Computed values

With PBEsol ΔSCF on r²SCAN geometries, we obtain for substitutional Ta on the Ga site in GaP (charge +2, atom: P with 1 Ta at 2.39 Å and 3 Ga at 2.44 Å, 2.4 Å from the defect) (remark: such values missed their lab check, which had only other elements; one k-point can split like atoms by about 0.3 eV) a P 2p core-level binding energy shift from the defect-free crystal of 0.60 eV.